First-principles data

Within r²SCAN+rVV10, HgMg₃Se₃S [R3m] is found to have a bulk modulus B0 of 53 GPa.
francium oxide [Fm3̄m] was studied in r²SCAN+rVV10, where its net magnetization equals 0.00 μB per atom.
Within r2SCAN, AlPtSc [Pnma] is found to have a bulk modulus B0 of 136 GPa.
Within r2SCAN, In₂AgZrTh₄(001) surface [I4/mcm] is found to have a surface energy per unit area of 1.19 J/m^2.